regular Al-O bond near the a-Al2O3/a-In3GaZn2O8 interface, 2.8 Å into the amorphous Al2O3 from interface 2, total charge 0, reaction: among the atoms of Al-O + HF, a step that breaks O-Al, Al-O, Al-O and O-H and forms Al-O, Al-O and O-H by RPBE (remark: one path at one site in one model; a more direct path may be much lower; an end point may not be fully relaxed; more than one step, with one saddle converged; not checked against measurements) => energy at the top of the minimum-energy path relative to the unreacted neutral site and isolated HF 1.12 eV
regular Zn-O bond near the a-HfO2/a-InGaZn4O7 interface, 1.9 Å into the amorphous InGaZn4O7 from interface 2, total charge 0, reaction: among the atoms of Zn-O + HF, a step that breaks Zn-O, Zn-F, O-Hf, Hf-O and O-H and forms Zn-F, O-Hf, O-H and Hf-O by r²SCAN (remark: one path at one site in one model; a more direct path may be much lower; may include a change elsewhere in the stack; an end point may not be fully relaxed; not checked against measurements) => energy at the top of the minimum-energy path relative to the unreacted neutral site and isolated HF 0.02 eV